r²SCAN predicts that an O atom (bonded to 1 In and 2 Zn; 3.50 Å from the defect) at an O vacancy holding one H (charge +1; as H on metal; the missing O was bonded to 1 Ga and 3 Zn; nearest metals Ga at 1.9 Å, Zn at 2.1 Å, Zn at 2.7 Å, Zn at 3.3 Å and Zn at 3.4 Å) in amorphous InGaZnO4 of low density (5.53 g/cm³) (remark: not checked against measurements; a learned potential made the glass; without the cell's charged background, about 0.2 eV higher per unit of positive charge; with the core hole its sign may differ) has an initial-state O 1s binding-energy shift (relative to its element's mean in the defect-free film) of -0.46 eV and an initial-state O 1s binding-energy shift (relative to the same atom without the defect) of 0.25 eV.